## non-crystalline Ga₂O₃, Ga atom (bonded to 4 O; 2.48 Å from the defect) at interstitial H (charge -1; as a hydroxyl; nearest metals Ga at 2.4 Å, Ga at 2.5 Å, Ga at 2.6 Å, Ga at 2.6 Å and Ga at 2.9 Å)
r2SCAN meta-GGA results
remark: not checked against measurements; a learned potential made the glass; metals trap two of the electrons; includes a lasting rearrangement of the glass; without the cell's charged background, about 0.2 eV higher per unit of positive charge; with the core hole its sign may differ
initial-state Ga 1s core-level binding energy shift relative to the Ga average in the defect-free film: -0.31 eV
ΔE_B(Ga 1s, initial state) with respect to the same site in the defect-free cell: -0.06 eV

## amorphous Ga-Zn oxide (Ga:Zn = 5:1), Ga atom (bonded to 5 O; 4.00 Å from the defect) at an O vacancy (charge 0; the missing O was bonded to 3 Ga; nearest metals Ga at 1.5 Å, Ga at 1.6 Å, Ga at 2.1 Å, Ga at 3.6 Å and Ga at 3.7 Å)
r2SCAN meta-GGA results
remark: not checked against measurements; a learned potential made the glass; with the core hole its sign may differ
initial-state Ga 1s core-level binding energy shift relative to the Ga average in the defect-free film: -0.16 eV
ΔE_B(Ga 1s, initial state) with respect to the same site in the defect-free cell: 0.23 eV

## amorphous oxide of Ga and Zn in the atomic ratio 1:2, Ga atom (bonded to 4 O; 3.84 Å from the defect) at an O vacancy (charge 0; the missing O was bonded to 1 Ga and 3 Zn; nearest metals Zn at 1.5 Å, Ga at 1.7 Å, Zn at 2.2 Å, Zn at 2.2 Å and Zn at 3.3 Å)
r2SCAN meta-GGA results
remark: not checked against measurements; a learned potential made the glass; with the core hole its sign may differ
initial-state Ga 1s core-level binding energy shift relative to the Ga average in the defect-free film: -0.13 eV
ΔE_B(Ga 1s, initial state) with respect to the same site in the defect-free cell: 0.00 eV

## amorphous phase of In-Ga-Zn-O with 2:3:1 cation stoichiometry, Ga atom (bonded to 5 O; 3.33 Å from the defect) at interstitial H (charge -1; as H on metal; nearest metals In at 1.7 Å, In at 3.0 Å, Ga at 3.1 Å, Ga at 3.3 Å and Ga at 3.6 Å)
r2SCAN meta-GGA results
remark: not checked against measurements; a learned potential made the glass; usually not the lowest form at this charge; without the cell's charged background, about 0.2 eV higher per unit of positive charge; with the core hole its sign may differ
initial-state Ga 1s core-level binding energy shift relative to the Ga average in the defect-free film: -0.51 eV
ΔE_B(Ga 1s, initial state) with respect to the same site in the defect-free cell: -0.05 eV

## amorphous Ga-Zn oxide (Ga:Zn = 2:1), Ga atom (bonded to 4 O; to 5 O without the defect; 3.65 Å from the defect) at interstitial H (charge -1; as H on metal; nearest metals Ga at 1.6 Å, Ga at 2.7 Å, Zn at 3.0 Å, Zn at 3.0 Å and Ga at 3.1 Å)
r2SCAN meta-GGA results
remark: not checked against measurements; a learned potential made the glass; usually not the lowest form at this charge; without the cell's charged background, about 0.2 eV higher per unit of positive charge; with the core hole its sign may differ
initial-state Ga 1s core-level binding energy shift relative to the Ga average in the defect-free film: 0.03 eV
ΔE_B(Ga 1s, initial state) with respect to the same site in the defect-free cell: -0.02 eV

## amorphous In-Ga oxide (In:Ga = 1:5), Ga atom (bonded to 4 O; to 5 O without the defect; 2.13 Å from the defect) at an O vacancy (charge +2; the missing O was bonded to 3 Ga; nearest metals Ga at 2.1 Å, Ga at 2.3 Å, Ga at 2.7 Å, Ga at 2.7 Å and Ga at 3.8 Å)
r2SCAN meta-GGA results
remark: not checked against measurements; a learned potential made the glass; without the cell's charged background, about 0.2 eV higher per unit of positive charge; with the core hole its sign may differ
initial-state Ga 1s core-level binding energy shift relative to the Ga average in the defect-free film: 0.04 eV
ΔE_B(Ga 1s, initial state) with respect to the same site in the defect-free cell: 0.55 eV

## amorphous phase of In-Ga-Zn-O with 1:4:1 cation stoichiometry, Ga atom (bonded to 4 O; 2.73 Å from the defect) at interstitial H (charge -1; as a hydroxyl; nearest metals In at 2.4 Å, Ga at 2.5 Å, Ga at 2.7 Å, In at 2.8 Å and In at 2.8 Å)
r2SCAN meta-GGA results
remark: not checked against measurements; a learned potential made the glass; metals trap two of the electrons, and in HSE06 such forms are almost never as stable as charge +1; includes a lasting rearrangement of the glass; without the cell's charged background, about 0.2 eV higher per unit of positive charge; with the core hole its sign may differ
initial-state Ga 1s core-level binding energy shift relative to the Ga average in the defect-free film: 0.09 eV
ΔE_B(Ga 1s, initial state) with respect to the same site in the defect-free cell: 0.15 eV

## amorphous oxide of In and Ga in the atomic ratio 2:1, Ga atom (bonded to 6 O; to 4 O without the defect; 3.72 Å from the defect) at interstitial H (charge -1; as H on metal; nearest metals In at 1.8 Å, In at 2.0 Å, Ga at 2.4 Å, Ga at 3.3 Å and Ga at 3.6 Å)
r2SCAN meta-GGA results
remark: not checked against measurements; a learned potential made the glass; usually not the lowest form at this charge; without the cell's charged background, about 0.2 eV higher per unit of positive charge; with the core hole its sign may differ
initial-state Ga 1s core-level binding energy shift relative to the Ga average in the defect-free film: -0.21 eV
ΔE_B(Ga 1s, initial state) with respect to the same site in the defect-free cell: -0.12 eV

## amorphous In-Ga oxide (In:Ga = 1:2), Ga atom (bonded to 5 O; 3.42 Å from the defect) at an O vacancy holding two H (charge 0; as two H on metals; the missing O was bonded to 3 Ga; nearest metals Ga at 1.9 Å, Ga at 2.3 Å, Ga at 2.7 Å, Ga at 3.0 Å and Ga at 3.3 Å)
r2SCAN meta-GGA results
remark: not checked against measurements; a learned potential made the glass; includes a lasting rearrangement of the glass; with the core hole its sign may differ
initial-state Ga 1s core-level binding energy shift relative to the Ga average in the defect-free film: -0.02 eV
ΔE_B(Ga 1s, initial state) with respect to the same site in the defect-free cell: -0.12 eV